InRuO4 [Pbcn, orthorhombic] by r2SCAN => site magnetic moment (max.) 1.40 μ_B, net magnetization 0.00 T, energetic preference for ferromagnetism over the lowest-lying alternative ordering -127 meV per magnetic atom
NaSbBrF3 [R32, rhombohedral] by r2SCAN => ΔHf -2.22 eV per atom